Computed values

MnVF4 in P21/c / r2SCAN+U / largest altermagnetic splitting: 0.03 eV / mean altermagnetic splitting: 0.006 eV / lead of the best altermagnetic order over the best other: 5.0 meV per magnetic atom
CsAg2F5 in C2/c / DFT-r2SCAN / largest altermagnetic splitting: 0.24 eV / mean altermagnetic splitting: 0.038 eV / lead of the best altermagnetic order over the best other: 10.9 meV per magnetic atom